## product complex (PC) for the ligand exchange HfH(CH3O)3(g) + SiH4(g) → HfH2(CH3O)2(g) + SiH3OCH3(g), spin multiplicity 1
PW6B95-D3(BJ)//ωB97X-D3(BJ) results
remark: not checked against measurements
enthalpy at 298 K relative to the separated reactants: 34.1 kJ/mol

## the reactant complex of the gas-phase ligand exchange MoO(CH3)2Cl2 + Al(CH3)3 → MoO(CH3)3Cl + Al(CH3)2Cl, singlet
ωB97M-V//ωB97X-D3(BJ) results
remark: not checked against measurements
enthalpy at 298 K relative to the separated reactants: -33.2 kJ/mol

## intermediate of the gas-phase ligand exchange Pt(CH2CHCH2)2 + SiH3N(CH3)2 → Pt(CH2CHCH2)(N(CH3)2) + SiH3CH2CHCH2, singlet state, old and new bonds both present
PW6B95-D3(BJ)//ωB97X-D3(BJ) results
remark: not checked against measurements
enthalpy at 298 K relative to the separated reactants: 49.5 kJ/mol

## product-side complex in the gas-phase protolytic ligand exchange TaH3I2 + H2 → TaH4I + HI, spin multiplicity 1
r2SCAN-D4//ωB97X-D3(BJ) results
remark: not checked against measurements
enthalpy at 298 K relative to the separated reactants: 136.6 kJ/mol

## gas-phase MoO2Cl2···In(CH3)3 adduct formed prior to ligand exchange to MoO2(CH3)Cl and In(CH3)2Cl, spin multiplicity 1
ωB97M-V//ωB97X-D3(BJ) results
remark: not checked against measurements
enthalpy at 298 K relative to the separated reactants: -24.9 kJ/mol

## reactant complex (RC) of the protolysis Hf(NH2)3I(g) + NH3(g) → Hf(NH2)4(g) + HI(g), spin multiplicity 1
PBE0-D3(BJ)//ωB97X-D3(BJ) results
remark: not checked against measurements
enthalpy at 298 K relative to the separated reactants: -63.3 kJ/mol

## product complex (PC) for the ligand exchange Al(CH3)2Cl(g) + SiF4(g) → Al(CH3)ClF(g) + SiF3CH3(g), spin multiplicity 1
r2SCAN-D4//ωB97X-D3(BJ) results
remark: not checked against measurements
enthalpy at 298 K relative to the separated reactants: -112.2 kJ/mol

## gas-phase WBr5···Al(C2H5)3 adduct formed prior to ligand exchange to W(C2H5)Br4 and Al(C2H5)2Br, S = 1/2
ωB97M-V//ωB97X-D3(BJ) results
remark: not checked against measurements; strong spin-orbit coupling is left out
enthalpy at 298 K relative to the separated reactants: -41.7 kJ/mol